Computed values

crystal  space group  method  remark  ω_max(Γ) [cm⁻¹]
Gd₆GeTe₃Se₂  No. 12  MACE-MPA-0 (machine-learned potential)  not the ground state; without LO-TO splitting  173
zinc tin trioxide (ZnSnO₃)  No. 155  DFT-LDA  without LO-TO splitting  647
SrEu₃Mg₄  No. 123  GGA-PBEsol  without LO-TO splitting  185
Ba3FeNb2O9  P-3m1  GGA-PBEsol  without LO-TO splitting  735